Calculated properties

We ran the study of a defect (r2SCAN, against HSE06's band edges) on a vanadium substitutional on In in InS (#58) and found that its defect's formation energy in mid-gap, under the growth that favours it is 1.71 eV.